At the OFR2 level, LaZrO2 [No. 166] shows an average DOS within approximately ±0.2 eV of the Fermi level of 0.502 states/eV per atom and an average v_F of 5.394 10⁵ m/s.

At the r²SCAN level, V2MoO6 [No. 162] shows an average DOS within approximately ±0.2 eV of the Fermi level of 0.271 states/eV per atom, an electron spin polarization in an energy window around E_F of 100 % and a highest spin magnetic moment among all atomic sites of 1.461 μB.

At the r2SCAN+rVV10 level, VSiSe [No. 129] shows an average DOS within approximately ±0.2 eV of the Fermi level of 0.502 states/eV per atom.

At the MS1 level, Au2CuIn [No. 139] shows an average DOS within approximately ±0.2 eV of the Fermi level of 0.268 states/eV per atom and an average v_F of 13.56 10⁵ m/s.

According to r²SCAN, Fe2Pd2Ni3 [No. 12] (+1.6% isotropic strain within the (001) plane) has an average DOS within approximately ±0.2 eV of the Fermi level of 0.785 states/eV per atom, an electron spin polarization in an energy window around E_F of -67.42 % and a highest spin magnetic moment among all atomic sites of 3.156 μB.

At the GGA-PBEsol level, Ni2Pt [P-3m1] shows an average DOS within approximately ±0.2 eV of the Fermi level of 1.590 states/eV per atom, an average v_F of 2.771 10⁵ m/s, an electron spin polarization in an energy window around E_F of -73.84 %, a G_VRH of 106.2 GPa, a VRH Young's modulus of 277.9 GPa and an elastic stiffness coefficient c11 of 420.1 GPa.

According to OFR2, HfTaSnTe6 [No. 156] has an average DOS within approximately ±0.2 eV of the Fermi level of 0.466 states/eV per atom.

According to r²SCAN, Ti3TaCoAl5 [No. 99] has an average DOS within approximately ±0.2 eV of the Fermi level of 0.663 states/eV per atom.

According to MS2, HfN [P-62m] (+3% biaxial strain in the (0001) plane) has an average DOS within approximately ±0.2 eV of the Fermi level of 0.628 states/eV per atom.

According to r²SCAN, NbCu4 [No. 166] has an average DOS within approximately ±0.2 eV of the Fermi level of 0.432 states/eV per atom.

At the AM05 level, VTi2Si2C5 [No. 156] shows an average DOS within approximately ±0.2 eV of the Fermi level of 0.529 states/eV per atom and a highest spin magnetic moment among all atomic sites of 0.010 μB.

At the HSE level, SrYMg4Pt2 [No. 38] (-1% [100] uniaxial strain) shows an average DOS within approximately ±0.2 eV of the Fermi level of 0.465 states/eV per atom.